Computed values

LAK run on calcium aluminum silicide Ca3Al2Si2 (space group Immm, orthorhombic), r2SCAN structure, axes a < b < c finished: ⟨vF⟩ = 5.27 ×10⁵ m/s
r2SCAN meta-GGA run on Cu (space group Fm-3m, cubic), in shear on (110) along [001], other stresses relaxed finished: shear modulus G at small strain = 92 GPa
HSE06 on r²SCAN geometries run on amorphous Ga-Zn oxide (Ga:Zn = 1:5), Zn atom (bonded to 4 O; 3.33 Å from the defect) at an O vacancy (charge 0; the missing O was bonded to 1 Ga and 3 Zn; nearest metals Zn at 1.3 Å, Zn at 1.6 Å, Zn at 1.8 Å, Ga at 2.3 Å and Zn at 3.3 Å) (remark: such values missed their lab check; a learned potential made the glass) finished: C_Q(⁶⁷Zn) = 27.5 MHz
PBEsol ΔSCF on HSE06 geometries run on SiO2/Si0.75Ge0.25(001) system with the in-plane lattice parameter fixed to that of Si, O atom (bonded to 2 Si at 1.61 to 1.63 Å with an angle of 166°; 1.6 Å from the defect's centre; 0.4 Å into the amorphous SiO2 from the interface) at a Si dangling bond (backed by two Si and one O) (charge 0; spin moment 1 μB; 0.8 Å into the Si0.75Ge0.25 from the interface) in a stack (remark: atoms' shifts narrowly missed their lab check; one small model of the interface; the alloy is an ordered stand-in; the mean of any spin-split line) finished: O 1s binding energy shift relative to the average inside the defect-free amorphous SiO2 = -1.05 eV